| crystal | space group | method | mean distance from Al to its 14 nearest neighbours [Å] | mean distance from Sn to its 14 nearest neighbours [Å] |
|---|---|---|---|---|
| Mo10AlSn | C2/m | r2SCAN meta-GGA | 2.928 | 2.941 |